Simulation summary

crystal  system  method  remark  core-level C 1s binding-energy shift (relative to C bonded to 2 H and 2 C in gaseous Si(nPr)Cl3) [eV]
(101) surface of α-cristobalite SiO2 with a single-silanol density of 4.9 nm⁻²  C atom (in C3H7Cl2Si; bonded to 2 H and 2 C) of the adsorbed product of the step O-H* + Si(nPr)Cl3 → O-Si(nPr)Cl2* + HCl, adsorption density 0.61 nm⁻²  PBEsol ΔSCF on r2SCAN+rVV10 geometries  not checked against measurements; the product may have lower forms  -0.64